compound  space group  system  theory  calculated smallest valence-to-conduction band gap at the same k-point [eV]
Cu$_{2}$CdSiSe$_{4}$  I$\bar{4}$  +2.4% (001) biaxial strain  PBE  0.461
Al$_{4}$GaP$_{4}$Sb  Cm  under biaxial strain of -4.5% in the (001) plane, other dimensions fixed  HSE06@PBE  1.016